First-principles data

Calculations on an O atom (neighbours Ga at 1.90 Å (which has 4 O), Zn at 1.96 Å (4 O), Ga at 1.97 Å (4 O), Zn at 2.12 Å (5 O); 3.67 Å from the defect) at interstitial H (charge -1; as H on metal; nearest metals Zn at 1.6 Å, Ga at 1.7 Å, Zn at 3.0 Å, Ga at 3.2 Å and In at 3.3 Å) in amorphous InGaZnO4 (cooled at 3 K/ps) with LAK ΔSCF on r2SCAN geometries (remark: not checked against measurements; a learned potential made the glass; usually not the lowest form at this charge; without the cell's charged background, about 0.2 eV higher per unit of positive charge) yield an O 1s chemical shift in binding energy, referenced to the average of all O sites in the defect-free film of 0.16 eV.
With PBEsol ΔSCF on r2SCAN geometries, we obtain for an added O atom (bonded to 6 Ti at 2.13 to 2.25 Å; 1.2 Å into the electrode from the electrode's outer plane that the polarization points towards) at O on N's site (1.2 Å into the electrode from the electrode's outer plane that the polarization points towards) in a stack of o-phase Hf₀.₅Zr₀.₅O₂ MIM stack with TiN(111) as both electrodes (remark: atoms' shifts narrowly missed their lab check; one small model of the interface; the stack's own moments are left out; the shift's zero is unsure by a few tenths of an eV; includes this model's interface dipole) an O 1s core-level shift from the average 3–5.5 Å-from-metal line of undefected orthorhombic Hf₀.₅Zr₀.₅O₂ of 0.25 eV, an initial-state part of the O 1s shift (relative to the mean line 3 to 5.5 Å from the metal in the orthorhombic Hf0.5Zr0.5O2 without the defect) of 0.87 eV and a final-state (screening) part of the O 1s shift (relative to the mean line 3 to 5.5 Å from the metal in the orthorhombic Hf0.5Zr0.5O2 without the defect) of -0.62 eV.
Calculations on an O atom (bonded to 2 Si of the surface) of reacted SOCl2 (split into Cl2S (with no bond to the surface) and O (on Si)) on Si(100)-(2×1):Cl with Cl–Si–Si–Cl dimers (0.85 nm⁻² coverage) with PBEsol ΔSCF on r2SCAN+rVV10 geometries (remark: not checked against measurements; other products may be lower) yield an EB(O 1s) − EB(O 1s, O bonded to S in SOCl₂ gas) of -2.22 eV.
Calculations on an O atom (neighbours Ga at 1.88 Å (which has 5 O), In at 2.06 Å (6 O), In at 2.17 Å (6 O); 3.12 Å from the defect) at an O vacancy (charge 0; the missing O was bonded to 3 Ga; nearest metals Ga at 1.5 Å, Ga at 1.5 Å, Ga at 2.4 Å, Ga at 3.0 Å and Ga at 3.0 Å) in amorphous In-Ga-O with In:Ga = 1:2 with LAK ΔSCF on r2SCAN geometries (remark: not checked against measurements; a learned potential made the glass) yield an O 1s chemical shift in binding energy, referenced to the average of all O sites in the defect-free film of -0.97 eV.